First-principles data

[HSE] two-Si-coordinated N dangling bond with extra H near the interface of Si3N4 and the polar faces of Al0.25Ga0.75N, 2.6 Å deep in a-Si3N4 on N-face Al0.25Ga0.75N (000-1), interface 2 (remark: one site in one model; a lower structure may be missing; not checked against measurements): H passivation (binding) energy vs. interstitial H at 5.7 Å depth in amorphous Si3N4, EF − EV = Eg/2 in Al0.25Ga0.75N, positive if bound = 1.18 eV